First-principles data

PBEsol predicts that a lone Ag adatom on the Ru(0001)-(1×1)-H surface with H at the fcc sites (before reaction with the surface) (remark: the same calculation in r2SCAN+rVV10 missed its lab check) has a binding energy against the free atom (positive if bound) of 1.97 eV.
transition-state theory on rev-vdW-DF2//r²SCAN+rVV10 gives HfI4 adsorbed on a full inhibitor layer of acetylacetone (enol) (bound by Hacac + NH2* → C5H7O2* + NH3; 3.4 per nm²), less one molecule per cell, on amorphous Si3N4 with surface densities of 4.3 NH2 and 4.3 NH per nm² (surface cell area 1.16 nm², p = 10 Pa) (remark: not checked against measurements; one patch of a glass that a learned potential made; the slab has a lower form; with estimated vibrations) a log10 of the equilibrium fractional coverage by the intact molecule, ignoring reactions (250 °C) of -0.9.
RPBE//rev-vdW-DF2 predicts that the surface reaction Al(N(CH3)2)F(ads) → Al(N(CH3)2)(ads) + F(ads) on Al3Ti(110) with Al termination has an activation barrier from the adsorbed reactant of 1.04 eV.
PBEsol on r²SCAN geometries gives an Bi atom dissolved interstitially in amorphous Si3N4 (in the 0 charge state, mean over the most stable site of each cell) (remark: not checked against measurements; a learned potential made the glass; the guest binds to a flaw of the glass in some cells; charge or spin leaves the guest in some cells; this method may prefer other sites) a solution energy (against bulk Bi) of 3.46 eV and a solution energy (against a free Bi atom) of 0.56 eV.
LAK on r²SCAN geometries gives an In atom (bonded to 6 O; 3.83 Å from the defect) at an O vacancy (charge 0; the missing O was bonded to 1 In and 2 Ga; nearest metals Ga at 1.7 Å, In at 2.0 Å, Ga at 2.1 Å, Ga at 3.0 Å and Zn at 3.3 Å) in amorphous InGaZnO4 (cooled at 270 K/ps) (remark: such values missed their lab check, which had only other elements; a learned potential made the glass) a quadrupole coupling C_Q of ¹¹⁵In of -228 MHz.
rev-vdW-DF2 gives the reaction CN* → C* + N* on Ni-terminated δ-Ni2Si(100) (axes b < a < c) (remark: this method missed its lab check; the surface itself rearranges; a much lower path may exist) an activation barrier from the adsorbed reactant of 2.83 eV.
one-shot HSE06 on r²SCAN+rVV10 orbitals and geometries predicts that a substrate-free Hf0.5Zr0.5O2 film 8 cation layers thick, cut parallel to the (-111) plane of the monoclinic P21/c crystal (4 H2O adsorbed on each side of the slab per 44 Å² cell, alternating Hf and Zr cation planes) (remark: this method missed its lab check; some molecules are loosely bound and turn easily; sensitive to the arrangement of H; the k-mesh can miss a band edge) has an ionisation energy (from the bulk band edge, face with the higher vacuum level) of 6.30 eV and an ionisation energy (from the bulk band edge, face with the lower vacuum level) of 6.26 eV.
HSE06 predicts that missing O atom near the interface of amorphous HfO2 with amorphous In3GaZn2O8 (3-coordinated site (all Hf) in amorphous HfO2, 3.4 Å away from interface 1) (remark: one site in one model; one charge is only metastable; not converged with the cell's size; this method missed its lab check) has a transition level above valence band of amorphous In3GaZn2O8 (+1/0) of 3.20 eV, a transition level below conduction band of amorphous In3GaZn2O8 (+1/0) of -0.94 eV, a transition level above valence band of amorphous HfO2 (+1/0) of 3.65 eV and a transition level below conduction band of amorphous HfO2 (+1/0) of 1.90 eV.
LAK on r²SCAN geometries gives an O vacancy (charge +1; the missing O was bonded to 3 In and 1 Ga; nearest metals In at 1.9 Å, In at 2.1 Å, Ga at 2.4 Å, In at 2.6 Å and In at 3.8 Å) in indium gallium oxide (amorphous, 1 In per 1 Ga) (remark: not checked against measurements; a learned potential made the glass; this form is never the stable one in HSE06) a standard deviation of the whole ESR pattern from In, Ga and H hyperfine splittings of 328.1 mT, a standard deviation of the whole ESR pattern from In, Ga and H hyperfine splittings (without the nucleus that adds most) of 30.8 mT and a participation ratio of the spin (as a share of a cell of about 180 atoms) of 0.042.
r²SCAN ΔSCF on r²SCAN+rVV10 geometries gives an O atom (bonded to C, and to 2 Rh of the surface) of intact adsorbed acetone on bare Rh(111) (coverage 1.01 per nm²) a core-level O 1s binding energy (from the Fermi level, calibrated to one measured line) of 530.41 eV.
ωB97M-V//ωB97X-D3(BJ) predicts that gaseous Ru(PhEt)(cod) (name: (1,5-cyclooctadiene)(ethylbenzene)ruthenium) (remark: the ion is at best metastable) has a C 2p share of the extra electron's orbital in the relaxed anion of 80 %, a Ru 4d share of the extra electron's orbital in the relaxed anion of 6 %, a share of the extra electron's orbital in the relaxed anion that lies outside the free atoms' occupied shells of 7 % and a root-mean-square radius of the extra electron's orbital in the relaxed anion of 2.4 Å.
scalar-relativistic r²SCAN gives an isolated pair of neutral O and Kr atoms (lowest electronic state found, head-on collision, by centre-of-mass energy) (remark: not checked against measurements) a distance of closest approach (at 1 eV) of 2.006 Å, a distance of closest approach (at 3 eV) of 1.484 Å, a distance of closest approach (at 10 eV) of 1.261 Å, a distance of closest approach (at 30 eV) of 1.064 Å, a distance of closest approach (at 100 eV) of 0.844 Å and a distance of closest approach (at 300 eV) of 0.634 Å.
one-shot HSE06 on r²SCAN+rVV10 orbitals and geometries gives a substrate-free HfO2 film 8 cation layers thick, cut parallel to the (100) plane of the tetragonal P42/nmc crystal (orientation referred to a 3.6 Å × 3.6 Å × 5.2 Å cell, in-plane strain ε_xx = ε_yy = +3%, uncovered faces) (remark: not checked against measurements) an energy of the equally strained crystal that it was cut from relative to the bulk monoclinic (P21/c) phase without strain of 198.7 meV per cation.
r²SCAN+rVV10 gives a free-standing (10-10) film of 6 cation layers cut from wurtzite (P63mc) AlN (2×1 cell, with 3 H2O taken up on each face per 31 Å² cell) (remark: not checked against measurements) a mean Bader charge of O bound to 3 cations (at the surface) of -1.69 e, a mean bond length of OH bound to 1 cation (at the surface) of 1.70 Å and a mean Bader charge of OH bound to 1 cation (at the surface) of -0.85 e.
RPBE//rev-vdW-DF2 gives SiHCl3 adsorbed on Si-terminated C49-TiSi2(021) (axes a < c < b) (remark: the same calculation in rev-vdW-DF2 missed its lab check) an adsorption energy (negative if bound) of 0.19 eV and a formation energy (against HCl(g), SiH4(g) and H2(g)) of -1.95 eV.
r²SCAN+rVV10 predicts that an N dangling bond (backed by two Si) near the interface of Si3N4 on the polar faces of GaN (1.8 Å into the amorphous Si3N4 from interface 2, the N face, (000-1), of GaN against Si3N4, total charge 0, reaction: among the atoms of N• + H2, a step that breaks N-H and N-H and forms N-H) (remark: one path at one site in one model; a more direct path may be much lower; more than one step, with one saddle converged; not checked against measurements) has an energy of the transition state relative to the neutral dangling bond alone and H2 in the gas of 0.00 eV.